Calculated properties

non-centrosymmetric orthorhombic Pca21 ZrO2 co-substituted with N on 1.56% of the anion positions and H on 1.56% of the anion positions (Zr32O62NH supercell, zero stress) was studied in r2SCAN+rVV10, where its average QTAIM atomic charge of Zr equals 2.68 e, its average QTAIM atomic charge of O equals -1.35 e, its average QTAIM atomic charge of N equals -1.69 e and its average QTAIM atomic charge of H equals -0.64 e.